Formula, Symmetry, System, Theory, Remark, Result
"H-terminated Si0.25Ge0.75(001)-(2×1) apart from the reaction site, pseudomorphically strained to Si (−3.0%)", -, "reaction SiHCl3(g) → SiHCl2* + Cl* (dissociative adsorption) at the two atoms of one dimer (bare Si and bare Si), 2.36 nm² cell", HSE06-D3(BJ)//r2SCAN+rVV10 with a ωB97M-V cluster correction, r2SCAN+rVV10 missed its lab check on barriers; a barrierless path may exist; one random arrangement of the alloy, "surface reaction barrier from the adsorbed reactant, E_act 0.28 eV; E_TS relative to separated reactants -0.28 eV; ΔE‡_rev 2.26 eV; overall kinetic barrier (largest cumulative energy climb between any state and a later one) 0.28 eV"
gaseous MnCp, -, name: (cyclopentadienyl)manganese, binary-encounter-Bethe (BEB) theory on Hartree-Fock orbitals with an ωB97M-V threshold, not checked against measurements; Hartree-Fock's electronic state may differ from DFT's, maximum total EI cross section 14.4 Å²; electron energy at the ionization cross section maximum 70 eV
amorphous InGaZnO4 of low density (5.53 g/cm³), -, "O atom (neighbours Zn at 1.95 Å (which has 4 O), In at 2.08 Å (5 O), In at 2.08 Å (5 O); 3.44 Å from the defect) at an O vacancy holding one H (charge 0; as H on metal; the missing O was bonded to 3 In and 1 Ga; nearest metals In at 1.9 Å, Zn at 2.1 Å, In at 2.3 Å, Ga at 3.0 Å and Ga at 3.5 Å)", HSE06 on r2SCAN geometries, not checked against measurements; a learned potential made the glass; this form is never the stable one in HSE06, ¹⁷O Fermi contact term -53.5 MHz; smallest-magnitude ¹⁷O A-tensor principal component -42.8 MHz; intermediate-magnitude principal value of the ¹⁷O hyperfine tensor -43.2 MHz; oxygen-17 principal hyperfine parameter A of largest magnitude -74.5 MHz
isolated Li⁰–Sc⁰ atom pair, -, "lowest electronic state found, classical scattering by the repulsive part of the potential, by centre-of-mass energy", scalar-relativistic MP2, not checked against measurements, diffusion cross section at 100 eV 1.66 Å²; diffusion cross section at 300 eV 0.759 Å²; diffusion cross section at 1000 eV 0.292 Å²; diffusion cross section at 3000 eV 0.0999 Å²
amorphous SiO2 with a surface F coverage of 4.1 nm⁻², -, "etch step (*O)2SiF2 + HF(g) + HF(g) → (*O)SiF3 + *OH + HF(g) (HF breaking the Si-O back bond, with a second HF as the proton's relay), at the Si that starts bonded to F at 1.56, F at 1.58, O at 1.60 and O at 1.61 Å, whose 1.61 Å bond breaks, 1.45 nm² cell", HSE06-D3(BJ)//r2SCAN+rVV10, "one edge is a state of the slab's back; one patch of a glass that a learned potential made; one site of one small amorphous model; the surface is metastable, as it has a lower form", position of the slab's lowest empty electronic level after the step and loss of any gaseous product (vacuum level set to zero) -2.08 eV
bare W(110), -, "reaction [C2H6N]* + HfCpCl3 → Cl* + [C2H6N]Hf(C5H5)Cl2 (HfCpCl3 = trichloro(cyclopentadienyl)hafnium) at a full inhibitor layer of bis(dimethylamino)dimethylsilane (bound by SiMe2(NMe2)2 → SiC4H12N* + C2H6N*; 1.3 per nm²), 1.48 nm² cell, gas at 10 Pa", transition-state theory on optB88-vdW//r2SCAN+rVV10, "not checked against measurements; a higher saddle may lie on the way; from a constrained structure, not a true saddle; the top may be a constrained point on the way into the layer; with estimated vibrations", log10(k/s⁻¹) from the adsorbed state at 250 °C -6.1
substitutional Cl at the O site in a-InGaZnO with In:Ga:Zn = 4:2:3, -, -, HISS, a learned potential made the glass; not checked against measurements, "standard deviation over sites of the reaction energy for filling the O vacancy from ½Cl2 (charge 0 when empty, +1 when filled, Fermi level at the CBM) 0.27 eV; standard deviation over sites of the reaction energy for filling the O vacancy from ½Cl2 (charge +2 when empty, +1 when filled, Fermi level at the CBM) 0.46 eV"
dissociative attachment process e + WOBr2 → O + WBr2⁻ in the gas phase, -, -, CCSD(T)//ωB97X-D3(BJ), not checked against measurements; a large triples correction; a ground state's spin is unsure, thermodynamic threshold energy at 0 K 5.62 eV
ScCd7, Cmcm, "r2SCAN structure, axes a < c < b", HSE06 + Boltzmann transport with a constant mean free path, not checked against measurements, "transverse ordinary magnetoresistance Δρ/ρ_0 (three-axis mean, B × mean free path = 100 T·nm) 4.2 %; transverse ordinary magnetoresistance Δρ/ρ_0 (three-axis mean, B × mean free path = 1000 T·nm) 83 %; three-axis-averaged longitudinal orbital magnetoresistance at Bλ = 100 T·nm 2.3 %; three-axis-averaged longitudinal orbital magnetoresistance at Bλ = 1000 T·nm 34 %"
wurtzite GaN, P63mc, "Hf migration by the vacancy mechanism, path: the lowest for long-range travel within one plane, on Ga's site, paired with a vacancy of Ga, charge -2", PBEsol, not checked against measurements, diffusion energy barrier 2.35 eV
non-crystalline In–Ga–Zn oxide with [In]:[Ga]:[Zn] = 2:1:1, -, "O atom (neighbours Ga at 1.90 Å (which has 5 O), In at 2.05 Å (4 O), In at 2.20 Å (5 O), In at 2.38 Å (7 O); 2.59 Å from the defect) at an O vacancy holding one H (charge +1; as H on metal; the missing O was bonded to 3 In and 1 Zn; nearest metals Zn at 1.9 Å, In at 2.2 Å, In at 2.4 Å, In at 2.6 Å and In at 3.5 Å)", r²SCAN, "not checked against measurements; a learned potential made the glass; without the cell's charged background, about 0.2 eV higher per unit of positive charge; with the core hole its sign may differ", "ΔE_B(O 1s, initial state) with respect to the pristine-film O average 0.12 eV; O 1s binding energy shift in the initial-state approximation, relative to the same atom without the defect 0.31 eV"
Mg/Hf co-substituted wurtzite AlN with cation-site fractions of 8.33% Mg and 8.33% Hf, -, "(0001) film at 0% biaxial strain, one quasi-random Al40Mg4Hf4N48 cell", r²SCAN, the same calculation in r2SCAN+rVV10 missed its lab check, high-frequency dielectric constant perpendicular to the c axis 4.47; ion-clamped dielectric constant parallel to c 4.72
non-crystalline In–Ga–Zn oxide with [In]:[Ga]:[Zn] = 2:1:2, -, "In atom (bonded to 5 O and 1 H; to 6 O without the defect; 2.12 Å from the defect) at an O vacancy holding one H (charge +1; as H on metal; the missing O was bonded to 3 In and 1 Ga; nearest metals Ga at 1.9 Å, In at 2.2 Å, In at 2.4 Å, In at 2.5 Å and Ga at 3.4 Å)", r²SCAN, "such values missed their lab check, which had only other elements; a learned potential made the glass", ¹¹⁵In nuclear quadrupole coupling constant (C_Q) -186 MHz; EFG asymmetry parameter η 0.63
H interstitial in amorphous In-Ga-Zn-O (In:Ga:Zn = 3:2:1), -, "174-atom sample no. 3, Fermi level at the conduction band minimum, against ½H2", HSE06 (relaxed in HSE06), "a learned potential made the glass; the activation energy is too high, to judge by measurements", "formation energy of the most stable site plus percolation barrier for migration, charge +1 0.27 eV"
isolated slab with 8 metal-atom layers built from bulk P21/c ZrO2 in the (-101) orientation, -, with 1 × (O replaced by NH) on each face per 35 Å² cell, HSE06 on r2SCAN+rVV10 geometries, not checked against measurements; sensitive to the arrangement of H; the k-mesh can miss a band edge, bulk-referenced electron affinity (average of the two surfaces) 1.79 eV
isolated Ni⁰–Re⁰ atom pair, -, "lowest electronic state found, head-on collision, by centre-of-mass energy", scalar-relativistic Hartree-Fock, "not checked against measurements; lacks spin-orbit coupling, which matters here", closest-approach distance at 10 eV 1.686 angstrom; closest-approach distance at 30 eV 1.358 angstrom; closest-approach distance at 100 eV 1.075 angstrom
non-crystalline In–Ga–Zn oxide with [In]:[Ga]:[Zn] = 10:1:1, -, "In atom (bonded to 4 O; to 5 O without the defect; 3.33 Å from the defect) at interstitial H (charge -1; as a hydroxyl; nearest metals In at 2.6 Å, Ga at 2.7 Å, In at 2.7 Å, In at 3.1 Å and Zn at 3.2 Å)", HSE06 on r2SCAN geometries, "such values missed their lab check, which had only other elements; a learned potential made the glass; metals trap two of the electrons, and in HSE06 such forms are almost never as stable as charge +1; includes a lasting rearrangement of the glass; the sign means little, as η is near 1", ¹¹⁵In nuclear quadrupole coupling constant (C_Q) -263 MHz
Si–H bond-breaking step for Si(OSiH3)2(SiH3)-H + HF in aqueous solution (Si native oxide cluster model), -, "3 further explicit waters, etchant at 1 mol/L, associative path", ωB97M-V/SMD//B3LYP-D4, this method missed its lab check, "G_rel of the reactant complex (RC) at 25 °C, with the infinitely separated reactants set to zero 33.5 kJ mol⁻¹; Gibbs free energy of the first transition state (Si-F bond formation and 2 H transfers) relative to the separated reactants at 25 °C 50.0 kJ mol⁻¹; Gibbs free energy of the intermediate (adduct) relative to the separated reactants at 25 °C 48.5 kJ mol⁻¹; G_rel of the second TS (Si–H bond rupture with H transfer, 25 °C, zero at the isolated reactants) 77.3 kJ mol⁻¹; free energy of the product complex with respect to the isolated reactants at 25 °C -75.3 kJ mol⁻¹"
bare bixbyite In2O3(111), -, "etch step CHF3(g) → CHF2 (on 1 O) + F (on 2 In) (CHF3 breaking its C-F bond), 1.78 nm² cell", transition-state theory on HSE06-D3(BJ)//r2SCAN+rVV10, not checked against measurements, log10 of the forward rate per vacant site (s⁻¹) from the gas at a reactant partial pressure of 1 Torr and 25 °C -24.1; log10 of the forward rate per vacant site (s⁻¹) from the gas at a reactant partial pressure of 1 Torr and 250 °C -12.5; log10 of the forward rate per vacant site (s⁻¹) from the gas at a reactant partial pressure of 1 Torr and 600 °C -6.0; base-10 logarithm of the first-order rate constant in s⁻¹ for reaction of the adsorbed reactant at 25 °C -21.0; base-10 logarithm of the first-order rate constant in s⁻¹ for reaction of the adsorbed reactant at 250 °C -6.2; base-10 logarithm of the first-order rate constant in s⁻¹ for reaction of the adsorbed reactant at 600 °C 1.8
gas-phase reaction SbH2Cl → SbH2 + Cl, -, -, CCSD(T)//PBE0-D3(BJ), -, reaction enthalpy for bond cleavage at 298 K 307.1 kJ mol⁻¹
HfAl2O5 in non-crystalline form, -, "reaction Hf-O + HF → Hf-F + H-O of one molecule with one Hf-O bond, at one 2.01 Å bond picked for a low transition state, with the attacked Hf bonded to 6 O, and the leaving O to 2 Al and 1 Hf at angles of 107° and 136° to the bond", rev-vdW-DF2 on r2SCAN+rVV10 geometries, the same calculation in r2SCAN+rVV10 missed its lab check on reaction energies; a learned potential made the glass; other bonds change too; the search is unsure in glasses with a metal; the molecule falls apart with no barrier; the attacked bond doesn't fully break, "reaction energy ΔE referenced to the isolated molecule and the bare glass, negative if favorable 0.13 eV"
gas-phase ion-pair formation e⁻ + SeMe(SiH3) → SeMe⁻ + SiH3⁺ + e⁻, -, -, PBE0-D3(BJ)//ωB97X-D3(BJ), not checked against measurements, thermodynamic threshold energy at 0 K 9.65 eV
gaseous Ni(dmamp), -, name: (1-dimethylamino-2-methyl-2-propoxo)nickel, B2GP-PLYP-D3(BJ)//ωB97X-D3(BJ), not checked against measurements; spin-contaminated; an electronic state is unsure, first vertical ionization energy 6.00 eV; first adiabatic ionization energy 5.73 eV; EA (vertical) 0.27 eV
EI fragmentation Ni(PF3)2 + e⁻ → [PF3]⁺ + Ni(PF3) + 2e⁻ (gas phase), -, -, PBE0-D3(BJ)//ωB97X-D3(BJ), not checked against measurements, thermodynamic threshold energy at 0 K 12.87 eV
HfZrO4, Pc, "La on Zr's site, polar orthorhombic phase, Hf and Zr in alternate (001) planes, charge +2, spin 3/2, about C1 symmetry, nucleus: La with 8 O at 2.29 to 2.91 Å, part of the defect, 4.7 Å from the atom with the most spin", DD-PBE0 on HSE06 geometries, "a lower, rearranged state exists; the ground state is unsure; the defect's images may have set the spin's place", Voronoi spin population of the atom 0.043 electrons
N2 on Si-terminated HfSi(210) (b < c < a setting), -, -, RPBE//rev-vdW-DF2, the same calculation in rev-vdW-DF2 missed its lab check on binding energies, Gibbs free energy change on adsorption (harmonic) at 200 °C and 10 Pa 0.71 eV; Gibbs free energy change on adsorption (harmonic) at 300 °C and 10 Pa 0.92 eV; Gibbs free energy change on adsorption (harmonic) at 400 °C and 10 Pa 1.13 eV
the 180° domain wall on (10-10) in wurtzite InN, -, "the zigzag inversion boundary IDB*, at -4% biaxial strain across the polar axis", PBEsol, not checked against measurements; one structure has almost no gap, "wall energy 251.5 mJ/m²; barrier to domain-wall propagation by one step, whole wall moving together 558.2 mJ/m²"
Al3Sc, Pm-3m, "migration of the S interstitial, under 1 bar of S2, as if the solution stayed dilute and no compound formed", r2SCAN+rVV10 + harmonic transition-state theory on rescaled r2SCAN geometries and vibrations, not checked against measurements, base-10 logarithm of the permeability in atoms per meter per second at 100 °C -12.8; base-10 logarithm of the permeability in atoms per meter per second at 400 °C 0.7; base-10 logarithm of the permeability in atoms per meter per second at 800 °C 7.1
tetragonal (P42/nmc) ZrO2 with Ga on 3.12% of the cation sites and Ta on 3.12% of the cation sites, -, "stress-free, one quasi-random Zr30GaTaO64 cell", HSE06, not checked against measurements, one third of the trace of the optical dielectric tensor 4.71
gas-phase dissociative electron attachment e⁻ + SnHMe3 → SnMe3 + H⁻, -, -, B2GP-PLYP-D3(BJ)//ωB97X-D3(BJ), not checked against measurements, thermodynamic threshold energy at 0 K 2.65 eV
coherently strained Al0.25Ga0.75As on GaAs(001), -, mean line of the regular As atoms inside the Al0.25Ga0.75As in a stack, HSE06 ΔSCF, one small model of the interface; the alloy is an ordered stand-in; includes this model's interface dipole, "As 3d core-electron binding energy shift (ΔCEBE), with the GaAs interior average set to zero -0.03 eV"
GeH3⁻ + BCl2 fragmentation channel in DEA to gaseous B(GeH3)Cl2, -, -, CCSD(T)//ωB97X-D3(BJ), not checked against measurements, thermodynamic threshold energy at 0 K 1.87 eV